Calculated properties

La3CuSnS7 in P6_3 was studied in r2SCAN, where its B_0 equals 57 GPa.
Ba2YVO6 in Fm-3m was studied in r2SCAN, where its B_0 equals 152 GPa.